LAK on r2SCAN geometries run on a-InGaZnO4 obtained at a quenching rate of 3 K ps⁻¹, 24 Ga atoms, defect-free, quenched sample 3 (remark: such values missed their lab check; a learned potential made the glass) finished: mean size of the quadrupole coupling C_Q of ⁷¹Ga (over all) = 14.9 MHz, mean size of the quadrupole coupling C_Q of ⁷¹Ga (over the 15 bonded to 4 O) = 15.3 MHz, mean size of the quadrupole coupling C_Q of ⁷¹Ga (over the 9 bonded to 5 O) = 14.3 MHz
PBEsol ΔSCF on r2SCAN+rVV10 geometries run on OH-terminated m-HfO2(-111) (terminal OH: 2.3 nm⁻², bridging OH: 2.3 nm⁻²), C atom (bonded to 3 H and C; 1.9 Å above the adsorbate-free surface's top heavy atom) of intact adsorbed ZnEt2, coverage 0.76 per nm² (remark: its lab check passed, but had no case like this) finished: core-level C 1s binding energy (from the vacuum level of the adsorbate-free surface, calibrated to one measured line) = 289.19 eV
HSE06 ΔSCF on r2SCAN+rVV10 geometries run on amorphous SiO2 bearing 4.1 OH groups per square nanometer, C atom (in a molecule with no bond to the surface; bonded to 2 H, C and S) of intact adsorbed HexSH, coverage 0.69 per nm² (remark: its lab check passed, but had no case like this; one small patch, and a learned potential made the glass; the surface is metastable, as it has a lower form) finished: core-level C 1s binding energy (from the vacuum level of the adsorbate-free surface, calibrated to one measured line) = 291.11 eV
r2SCAN on HSE06 geometries run on elemental silicon-I, Al-vacancy complex (V_{Si}–Al_{Si}), charge 0, spin 1/2, about C2h symmetry, nucleus: Si with 3 Si at 2.35 to 2.40 Å and 1 Al at 2.78 Å, 3.69 Å from the atom with the most spin, mean of 4 alike (remark: sensitive to the k-mesh) finished: net spin on the atom (in its Voronoi cell) = 0.054 electrons